Calculations on Cs2TlZn3F12 (R-3m) with DFT (r2SCAN) yield a Fermi-level density of states g(EF) in the presence of SOC of 0.21 per eV per atom. Calculations on tetragonal Ti2VPt9 (P4/mmm) with DFT (r2SCAN) yield a Fermi-level density of states g(EF) in the presence of SOC of 0.43 per eV per atom and a cohesive energy Ec including the spin-orbit interaction of 5.79 eV/atom.